| Formula | System | Method | m_h* (harmonic average over directions) [m_0] | E_strained − E_unstrained [meV/atom] | Mean in-plane stress (negative in compression) [GPa] |
|---|---|---|---|---|---|
| stephanite (Ag5SbS4) | under biaxial strain of +1% in the (010) plane | DFT (PBEsol) | 2.156 | 0.622 | 0.531 |